Calculated properties

Calculations on the aqueous cleavage of the Si-O bond of SiF3-OSi(OH)F2 (a cluster model of SiO2) by HF (3 further explicit waters, etchant at 1 mol/L, associative path) with PBE0-D3(BJ)/SMD//B3LYP-D4 (remark: this method missed its lab check) yield a Gibbs energy of the fourth transition state relative to the separated reactants (Si-O breaks and H transfer, 25 °C) of 14.1 kJ/mol and a Gibbs energy of the product complex relative to the separated reactants (25 °C) of 5.4 kJ/mol.